Simulation summary

At the PET-MAD-S 1.6 (machine-learned potential) level, a neutral copper interstitial in ordered Ge0.5SiSn0.5C [#156] (24-atom supercell, elemental reference states) shows a formation energy E_f of 2.7 eV.
According to PBE, a neutral carbon interstitial in SnSi5C6 [#156] (36-atom supercell, elemental reference states) has a formation energy E_f of 5.3 eV.